## Zn3Al5 (space group P2/m)
r2SCAN meta-GGA results
remark: doubtful
D(E) averaged from about 0.2 eV below to about 0.2 eV above EF: 0.284 states/eV per atom

## CuAl3 (space group Pm-3m)
rSCAN results
D(E) averaged from about 0.2 eV below to about 0.2 eV above EF: 0.335 states/eV per atom

## Ni4GeSi3 (space group Pm), +1.5% uniaxial strain along [100]
rSCAN results
D(E) averaged from about 0.2 eV below to about 0.2 eV above EF: 0.294 states/eV per atom

## TaPdGe (space group P4/nmm), on the lattice of VPdGe
DFT (PBE) results
D(E) averaged from about 0.2 eV below to about 0.2 eV above EF: 0.579 states/eV per atom

## CdIn2 (space group Fm-3m), on the lattice of AuIn2
BLYP+SOC results
D(E) averaged from about 0.2 eV below to about 0.2 eV above EF: 0.401 states/eV per atom
mean magnitude of the group velocity on the Fermi surface: 12.21 10⁵ m/s

## NiCuAl2 (space group P2/m), +1% biaxial strain in the (001) plane, other dimensions held
WC results
D(E) averaged from about 0.2 eV below to about 0.2 eV above EF: 0.369 states/eV per atom
mean magnitude of the group velocity on the Fermi surface: 6.608 10⁵ m/s

## PdTeSe (space group P3m1), +1% biaxial strain in the (11-20) plane
PBE+D3(BJ) results
D(E) averaged from about 0.2 eV below to about 0.2 eV above EF: 0.484 states/eV per atom
strain-induced change in total energy: 1.083 meV per atom
average in-plane stress (tensile positive): 0.974 GPa

## Ru3Ir (space group P-3m1)
r2SCAN meta-GGA results
D(E) averaged from about 0.2 eV below to about 0.2 eV above EF: 0.799 states/eV per atom

## KCuMoN2 (space group P-4m2)
BLYP results
D(E) averaged from about 0.2 eV below to about 0.2 eV above EF: 0.574 states/eV per atom

## RhCo (space group P-6m2), +2% biaxial strain in the (0001) plane, other dimensions held
DFT (PBEsol) results
D(E) averaged from about 0.2 eV below to about 0.2 eV above EF: 1.135 states/eV per atom
mean magnitude of the group velocity on the Fermi surface: 3.465 10⁵ m/s
spin polarisation near the Fermi level: -23.91 %
highest spin moment of any atom: 2.012 μ_B

## MnCoSeTe (space group P3m1), +1% uniaxial strain along [0001]
DFT (PBEsol) results
D(E) averaged from about 0.2 eV below to about 0.2 eV above EF: 0.813 states/eV per atom
mean magnitude of the group velocity on the Fermi surface: 3.075 10⁵ m/s
spin polarisation near the Fermi level: -7.23 %
highest spin moment of any atom: 3.330 μ_B
strain-induced change in total energy: 0.310 meV per atom
uniaxial stress σ (positive in tension): 0.684 GPa

## Pd2SeTe (space group P-6m2), -1% biaxial strain in the (0001) plane
r2SCAN meta-GGA results
D(E) averaged from about 0.2 eV below to about 0.2 eV above EF: 0.525 states/eV per atom